compound & symmetry & case & theory & remark & result \\
\hline
Pd6AuIn8 & R-3 & neutral Pd vacancy, 30-atom cell, from the pure elements & r²SCAN+SOC & doubtful: it includes the strain energy of another functional's geometry & formation energy 1.4 eV \\
TiTaPtAl3 & Amm2 & - & TASK & - & N(E) within ~0.2 eV of EF 0.384 states/eV per atom \\